Calculated properties

When Ga2Al3N3P2 in R3m is calculated with SevenNet-0 (machine-learned potential), the bulk modulus is 85 GPa.
When trigonal Hf3S2Se3Te in No. 156 is calculated with HSE06+D3(BJ), the calculated band gap Eg is 0.00 eV.
When rhombohedral Rb2SrSe2O8 in No. 166 is calculated with DFT (r2SCAN), the average volume per atom is 16.2 A^3/atom.
When tetragonal BeHg3Te4 in No. 121 is calculated with LAK, the calculated band gap Eg is 0.40 eV.